Calculated properties

[HSE06] interstitial O near the interface of orthorhombic HfO2(100) on amorphous SiO2, 4.8 Å into the amorphous SiO2 from interface 1, bonded to 2 Si at charge 0, bonded to 2 Si at charge -2, Fermi level at the VBM of orthorhombic HfO2, against O2 molecules (remark: one site in one model; the defect moves or rebonds away from this site; not checked against measurements): E_form(q = 0) = 1.88 eV
[rev-vdW-DF2] the reaction Ni(tmeda)Cl2* → Ni(tmeda)Cl* + Cl* on Al/Ni-terminated NiAl(110) precovered with 3.0 CH3CH(CH2)CH3 per nm², 1.64 nm² cell, tmeda: tetramethylethylenediamine (remark: this method missed its lab check on clean surfaces' barriers; the barrier may be far too high, as the path may not begin at the reactant's lowest pose): reaction barrier measured from the adsorbed reactant = 0.44 eV, ΔETS relative to the clean surface (gas-phase reference for both) = 0.58 eV
[DD-PBE0 on HSE06 geometries] wurtzite aluminum nitride (P6_3mc, hexagonal), beryllium–germanium complex (Be_Al–Ge_Al), charge -1, spin 1/2, about Cs symmetry, nucleus: Be with 4 N at 1.79 to 1.84 Å, part of the defect, 3.15 Å from the atom with the most spin (remark: this charge is never the stable one): isotropic ⁹Be HFCC a_iso = -2.79 MHz, ⁹Be anisotropic hyperfine parameter b (A∥ = a + 2b) = -0.47 MHz, ⁹Be nuclear quadrupolar coupling constant CQ = 0.05 MHz, net unpaired spin inside the atomic Voronoi polyhedron = 0.013 electrons
[DD-RSH-CAM] orthorhombic antimony selenide (Pnma, orthorhombic), lead-for-antimony substitution (Pb_Sb), on the 4c site with 6 Se neighbours at a mean 2.95 Å: nearest-neighbour Pb–Se distance, charge state +1 = 2.94 angstrom, Pb displacement from the ideal lattice site, charge state +1 = 0.59 angstrom, nearest-neighbour Pb–Se distance, charge state -1 = 2.92 angstrom, Pb displacement from the ideal lattice site, charge state -1 = 0.26 angstrom
[HSE06 on r2SCAN+rVV10 geometries] planar-constrained hexagonal h-AlN with 16.7% of the cations replaced by Zn and 16.7% by Zr, clamped to the wurtzite phase's (0001) plane at -1% biaxial strain, one quasi-random Al32Zn8Zr8N48 cell (remark: not checked against measurements): E_VBM − E_VBM(wurtzite film), aligned at the anions = 0.49 eV, CBM relative to the wurtzite film's CBM (anion-aligned) = -0.43 eV
[r2SCAN] amorphous multicomponent oxide with In, Ga and Zn cations in a mole ratio of 10:1:1, Zn atom (bonded to 4 O; to 5 O without the defect; 2.91 Å from the defect) at interstitial H (charge -1; as H on metal; nearest metals In at 1.9 Å, In at 2.2 Å, Ga at 2.9 Å, Zn at 2.9 Å and In at 3.1 Å) (remark: not checked against measurements; a learned potential made the glass; usually not the lowest form at this charge; without the cell's charged background, about 0.2 eV higher per unit of positive charge; with the core hole its sign may differ): initial-state ΔBE(Zn 1s) vs. the Zn mean in the defect-free film = 0.52 eV, initial-state zinc 1s core-electron binding energy minus that of the same atom without the defect = 0.39 eV
[ωB97M-V/SMD//B3LYP-D4] intermediate in the aqueous cleavage of the Si-O bond of Si(OH)3-OPO(OH)2 (a cluster model of phosphosilicate glass) by F⁻ with NH4⁺, 3 further explicit waters, etchant at 1 mol/L, its parts already together, associative path; at this point: adduct: bond order (Wiberg) of the Si–O linkage to the departing fragment = 0.48, charge of the central Si in Knizia's intrinsic atomic orbital scheme = 1.92 e, intrinsic atomic orbital (IAO) charge of the departing oxygen = -0.99 e, Wiberg bond index of the newly formed Si–F bond = 0.50
[a mean-field microkinetic model on r2SCAN+rVV10//rev-vdW-DF2 (worse than guessing on published processes)] thermal ALD cycle MoCl4 → purge → SiHCl3 → purge → H2 → purge for Mo5Si3 on the Si-terminated (110) surface of Mo5Si3, doses: 10 Pa for 2 s then 100 Pa for 10 s then 100 Pa for 10 s, with 5 s purges (remark: this model missed its lab check; some by-products' volatility is assumed; no growth of Mo5Si3; that may be false, as this functional puts deposition too far uphill): net GPC (Mo, 200 °C) = 0.00 atoms/nm², net GPC (Si, 200 °C) = 0.00 atoms/nm², net GPC (Mo, 300 °C) = 0.00 atoms/nm², net GPC (Si, 300 °C) = 0.00 atoms/nm²
[optB88-vdW//rev-vdW-DF2] reaction Ru(cod)(CO)3* → Ru(cyclo[CCH2CH2CHCHCH2CH2CH])(CO)3* + H* on Ru(0001) precovered with 1.3 cod per nm², 1.59 nm² cell, cod: 1,5-cyclooctadiene (remark: the same calculation in rev-vdW-DF2 missed its lab check on clean surfaces' barriers; an adsorbed state may be short-lived; only an estimate, as no saddle converged): reaction barrier measured from the adsorbed reactant = 0.76 eV
[rev-vdW-DF2] Co(iPr-dad)2 adsorbed on Si-terminated CoSi2(111) precovered with 0.7 iPr-dad per nm², 1.49 nm² cell, iPr-dad: 1,4-diisopropyl-1,4-diazabutadiene (remark: this method missed its lab check on clean surfaces): surface binding energy of the adsorbate, Eb (negative if bound) = -1.27 eV, E_ads − E_ads(clean surface), positive if weaker = 0.23 eV
[r2SCAN ΔSCF on HSE06 geometries] Si(001)/SiO2/Hf0.5Zr0.5O2 stack, O atom (bonded to 3 Zr at 2.04 to 2.48 Å; 2.4 Å from the defect's centre; 3.7 Å into the amorphous Hf0.5Zr0.5O2 from the SiO2/Hf0.5Zr0.5O2 interface nearest the channel's lower face) at an O vacancy (charge 0; 2.8 Å into the amorphous Hf0.5Zr0.5O2 from the SiO2/Hf0.5Zr0.5O2 interface nearest the channel's lower face) in a stack (remark: atoms' shifts narrowly missed their lab check; one small model of the interface; without the defect, a final state kept from drawing electrons into an empty level; a final state kept from drawing electrons into an empty level): defect-induced shift in the O 1s binding energy of the same atom = -0.06 eV
[PBEsol ΔSCF on r2SCAN+rVV10 geometries] amorphous HfO2 bearing 6.7 OH groups per square nanometer, F atom (bonded to Ti, and to Hf of the surface) of intact adsorbed TiF4, coverage 0.84 per nm² (remark: not checked against measurements; one small patch, and a learned potential made the glass; partly dissociated, with a bond stretched by over 18%; a bond of the surface opens): F 1s BE shift (reference: F attached to Ti in TiF4 vapor) = -3.11 eV
[DD-r2SCAN] 4H-SiC (P63mc), C on Si's site next to P on Si's site, in its lowest form at each charge (remark: not checked against measurements): transition level ε(+1/-1) measured from the VBM = 3.08 eV, shift per unit pressure of the (+1/-1) defect level measured from the valence band edge, ET − EV = 17 meV/GPa, pressure derivative of the (+1/-1) level depth below the conduction-band minimum = -14 meV/GPa
[TASK] an O vacancy with added F near the interface of Al2O3 on In0.5Ga0.5As(110), 0.3 Å into the amorphous Al2O3 from interface 1, the upper (110) face of In0.5Ga0.5As against Al2O3 (remark: one site in one model; shallow levels aren't counted): q (E_VBM ≤ EF ≤ E_CBM, In0.5Ga0.5As) = 1 e
[r2SCAN+rVV10] anatase TiO2(001) covered with terminal (on-top) OH at 4.7 per nm², band of the O-H stretch of OH bonded to Ti (one mode per cell), 1.3 nm² cell (remark: not checked against measurements; the real surface's full reconstruction is left out): IIR per cell (E ⊥ surface) = 63 km/mol
[ωB97M-V/SMD//B3LYP-D4] first intermediate in the aqueous cleavage of the Ge-Ge bond of Ge(GeH3)(OH)2-GeH3 (a cluster model of germanium) by F⁻, 6 further explicit waters, etchant at 1 mol/L, associative path; at this point: adduct: Wiberg index of the scissile Ge–Ge bond to the leaving group = 0.93, charge of the central Ge in Knizia's intrinsic atomic orbital scheme = 0.94 e, intrinsic atomic orbital (IAO) charge of the departing germanium = 0.25 e, Wiberg bond index of the newly formed Ge–F bond = 0.27